Computed values

## orthorhombic BaCaCuTe₃ (space group Cmcm, No. 63)
r²SCAN+rVV10 results
mean Bader basin volume (Ba): 28.0 Å³
mean Bader basin volume (Ca): 14.2 Å³
mean Bader basin volume (Cu): 16.3 Å³
mean Bader basin volume (Te): 42.9 Å³

## tetragonal Cu₃Au₄ (space group I4/mmm, No. 139)
r2SCAN results
nearest neighbours (Cu–Cu): 2.47 Å
nearest neighbours (Cu–Au): 2.65 Å